Q: What does the study of doping limits (r2SCAN, against HSE06's band edges) give for NdKTe₄ [P4/nbm, #125]?
A: The upper limit of the Fermi level under n-type doping, measured down from the CBM is 0.34 eV and the p-type doping limit above the VBM is -1.06 eV.

Q: What does the study of doping limits (r2SCAN+rVV10, against HSE06's band edges) give for KBS₂ (potassium metathioborate) [R3̄c, #167]?
A: The upper limit of the Fermi level under n-type doping, measured down from the CBM is 0.76 eV.

Q: What does the study of doping limits (r2SCAN, against HSE06's band edges) give for PtSi₃P₂ [P1, #1]?
A: The upper limit of the Fermi level under n-type doping, measured down from the CBM is -0.41 eV and the p-type doping limit above the VBM is 0.34 eV.

Q: What does the study of doping limits (r2SCAN+rVV10, against HSE06's band edges) give for AgZnGaTe3 [Cm]?
A: The upper limit of the Fermi level under n-type doping, measured down from the CBM is 0.44 eV, the p-type doping limit above the VBM is -0.18 eV and the larger of the doping-limit offsets E_C − E_lim(n) and E_lim(p) − E_V is 0.44 eV.